* Hg2ZnS3 in P3m1: r²SCAN bulk elastic modulus 63 GPa
* Sc4CuC2 in Cmcm, #63: r²SCAN bulk elastic modulus 108 GPa
* Ti2TaSb in P4/mmm, #123: r²SCAN bulk elastic modulus 144 GPa
* HgGa4P4Se in R3m, #160: r²SCAN bulk elastic modulus 79 GPa
* Ca3IrSn3 in C2/m: r²SCAN bulk elastic modulus 55 GPa
* YbBi2 in Cmcm: r2SCAN+rVV10 bulk elastic modulus 49 GPa
* Mg2PtAu4 in I4/mmm: r²SCAN bulk elastic modulus 125 GPa
* ScNiCuIn in F-43m: r²SCAN bulk elastic modulus 120 GPa
* Ni2PtSi2 in P4/mbm, #127: r²SCAN bulk elastic modulus 211 GPa
* Sr3Pt2P4 in C2/m, #12: r²SCAN bulk elastic modulus 84 GPa
* CuIn5Se8 in C2, #5: r2SCAN+rVV10 bulk elastic modulus 36 GPa
* LaBS3 in Pna2_1, #33: r²SCAN bulk elastic modulus 55 GPa
* CrTeSe4 in C2/m, #12: r2SCAN+rVV10 bulk elastic modulus 34 GPa
* Mn3Sn2Ge in P6/mmm, #191: r²SCAN bulk elastic modulus 95 GPa
* Ba3CoMn2O9 in C2/m, #12: r2SCAN+U bulk elastic modulus 120 GPa
* LaMnGe3 in I4mm: r²SCAN bulk elastic modulus 72 GPa
* IrAuSn4 in P4/mmm, #123: r²SCAN bulk elastic modulus 96 GPa
* Rb3Y3PaSe8 in R-3m, #166: r2SCAN+rVV10 bulk elastic modulus 34 GPa
* Zr5Pb3Te in P6_3/mcm, #193: r²SCAN bulk elastic modulus 102 GPa
* Ca4S3 in R-3m, #166: r2SCAN+rVV10 bulk elastic modulus 48 GPa
* Pd7BiTe2 in I4/mmm: r²SCAN bulk elastic modulus 122 GPa
* CaP3 in P-1: r²SCAN bulk elastic modulus 55 GPa
* Co3PdAl4 in P4/mmm, #123: r²SCAN bulk elastic modulus 175 GPa
* Sr2GdRuO6 in C2/m, #12: r²SCAN bulk elastic modulus 146 GPa
* Pd3InAl2 in P4/mmm, #123: r²SCAN bulk elastic modulus 152 GPa
* Ba8Al in I4/mmm, #139: r²SCAN bulk elastic modulus 9 GPa
* ZnNiTe3O8 in C2, #5: r2SCAN+U bulk elastic modulus 56 GPa
* AgAuZn in P6_3/mmc, #194: r²SCAN bulk elastic modulus 119 GPa
* Ti6Al2N in P-3m1, #164: r²SCAN bulk elastic modulus 136 GPa
* AgCuInGaTe4 in I-4: r2SCAN+rVV10 bulk elastic modulus 51 GPa
* Co2VS3 in P21/m: r2SCAN+rVV10 bulk elastic modulus 39 GPa
* LaMoON2 in P2_1/c, #14: r²SCAN bulk elastic modulus 205 GPa